At the PBE+D3(BJ) level, the neutral Ba vacancy in Ba2CuO2Te in #123 (24-atom supercell, referenced to the pure elements) (remark: doubtful: it includes the strain energy of another functional's geometry) shows a formation energy of 5.83 eV.
At the GGA-PBE level, the neutral Nb vacancy in high-temperature tetragonal niobium oxide phosphate (28-atom supercell, referenced to the pure elements) shows a formation energy of 18.01 eV.
At the DFT-LDA level, neutral antisite Te on the Mo sublattice in ZrMoS3Te in #156 (24-atom supercell, referenced to the pure elements) (remark: doubtful: it includes the strain energy of another functional's geometry) shows a formation energy of 4.88 eV.
According to MACE-MPA-0+D3(BJ) (machine-learned potential), neutral antisite Sn on the Ti sublattice in Ba2TiSnO6 in #38 (40-atom supercell, referenced to the pure elements) has a formation energy of 4.30 eV.
According to PET-OMat-S (machine-learned potential), the neutral H interstitial in SnGeSi10 in #1 (24-atom supercell, referenced to the pure elements) has a formation energy of 1.18 eV.
According to GGA-PBEsol, the neutral H vacancy (site 1 of 2) in LAH in #35 (biaxially strained by +0.75% in the (110) plane, supercell of 48 atoms, pure-element chemical potentials) has a formation energy of 0.85 eV.
At the vdW-DF-C09 level, the neutral Sn vacancy (next to 1 C) in Sn3CGe2 in #156 (24-atom supercell, referenced to the pure elements) (remark: doubtful: it includes the strain energy of another functional's geometry) shows a formation energy of 1.10 eV.
According to GGA-PBEsol, the neutral O vacancy (next to 3 Zr) in ordered Hf0.5Zr0.5O2 in #12 (36-atom supercell, referenced to the pure elements) has a formation energy of 6.51 eV.